Calculated properties

BaO7Si2Zr [#5] | DFT (PBEsol) (remark: doubtful) | harmonic average of the effective mass of holes over crystal directions 1.884 mₑ
Cl2F2RbSc [#123] | PET-MAD-S 1.6 (machine-learned potential) | atomic volume 23.2 Å3/atom
Ge2Ir3Pd3Si [#174] | DFT (PBEsol) | formation energy per atom -0.36 eV atom⁻¹
HfSi2TaW2 [#42] | HSE06 hybrid DFT | mean density of states in a window of roughly ±0.2 eV centred on E_F 0.558 states/eV per atom
Al2Ru4TaTi [#123] | DFT (PBEsol) | c33 394.8 GPa | c44 113.9 GPa | Poisson's ratio (Hill) 0.297 | polycrystalline longitudinal sound velocity 6.228 km/s | polycrystalline transverse sound velocity 3.346 km/s | Debye temperature Θ_D from the average sound velocity 461.3 K
Cs2InP [#38] | r2SCAN meta-GGA | harmonic average of the effective mass of holes over crystal directions 1.585 mₑ
H2SSc2Se [#164] | MACE-MPA-0+D3(BJ) (machine-learned potential) | Voigt–Reuss–Hill shear modulus 69.59 GPa | Hill-averaged Young's modulus 171.6 GPa | c11 204.7 GPa | c12 67.98 GPa | c13 54.07 GPa | c33 203.4 GPa
AlCo2Cr [#139] | DFT (PBEsol) | magnetic moment per atom 0.75 μ_B/atom; vs experiment: AlCo2Cr (Fm-3m): saturation moment per atom = 0.388 μB (ground state)